{"formula": "Ru5Ir2Ni", "sg": "R-3m", "xc": "r2SCAN", "density of states within about 0.2 eV of the Fermi energy [states/eV per atom]": 1.468}
{"formula": "Nb4Ir3Pt", "sg": "P2/m", "xc": "SG4", "density of states within about 0.2 eV of the Fermi energy [states/eV per atom]": 0.792}
{"formula": "Ti2NbTe4", "sg": "C2/m", "case": "+2.25% biaxial strain in the (001) plane", "xc": "AM05", "density of states within about 0.2 eV of the Fermi energy [states/eV per atom]": 0.998, "maximum atom-resolved spin moment [μ_B]": 0.001}
{"formula": "Ba2Cd2Sb2O", "sg": "I4/mmm", "xc": "LDA", "density of states within about 0.2 eV of the Fermi energy [states/eV per atom]": 0.239}
{"formula": "Ga5N2PAs2", "sg": "R3m", "case": "-1.6% equibiaxial strain in (0001)", "xc": "r2SCAN", "density of states within about 0.2 eV of the Fermi energy [states/eV per atom]": 0.055, "E_strain [meV atom⁻¹]": 5.872, "⟨σ∥⟩ (tension positive) [GPa]": -3.397}
{"formula": "HgGe2SnS4", "sg": "Cmmm", "xc": "rMS-RPBEl", "density of states within about 0.2 eV of the Fermi energy [states/eV per atom]": 0.154}
{"formula": "NiCo4", "sg": "I4/mmm", "xc": "PBEsol", "density of states within about 0.2 eV of the Fermi energy [states/eV per atom]": 1.097, "electron spin polarization in an energy window around EF [%]": -72.88, "maximum atom-resolved spin moment [μ_B]": 1.638}
{"formula": "Fe3Pt2Pd5", "sg": "P4/mmm", "xc": "HSE06", "density of states within about 0.2 eV of the Fermi energy [states/eV per atom]": 0.366, "electron spin polarization in an energy window around EF [%]": -39.95, "maximum atom-resolved spin moment [μ_B]": 3.464}
{"formula": "ordered RuIn0.2Al0.8", "sg": "P4/mmm", "xc": "r2SCAN", "density of states within about 0.2 eV of the Fermi energy [states/eV per atom]": 0.823, "GH [GPa]": 105.9, "E_VRH [GPa]": 272.3, "C11 [GPa]": 321.5, "C12 [GPa]": 151.4, "C13 [GPa]": 160.4}
{"formula": "PdCu8", "sg": "I4/mmm", "case": "+2.4% strain along the [001] axis, no transverse cell relaxation", "xc": "MVS", "remark": "doubtful: the k-mesh, or the interpolation on it, may be too coarse", "density of states within about 0.2 eV of the Fermi energy [states/eV per atom]": 0.275}
{"formula": "CeMn3B2", "sg": "P6/mmm", "xc": "PBEsol", "density of states within about 0.2 eV of the Fermi energy [states/eV per atom]": 1.053, "electron spin polarization in an energy window around EF [%]": -58.35, "maximum atom-resolved spin moment [μ_B]": 1.446}
{"formula": "HfSnS3Se", "sg": "Cm", "case": "[010] axis strained uniaxially by -1.6%", "xc": "LDA", "density of states within about 0.2 eV of the Fermi energy [states/eV per atom]": 0.168}